DFT results

Compound, Symmetry, Method, E_hull [meV atom⁻¹], E_coh [eV per atom], Theoretical density [g/cm^3]
Ag3 Sc2 Se6 Y1, C2/m, DFT (r2SCAN), 42, 4.29, 5.94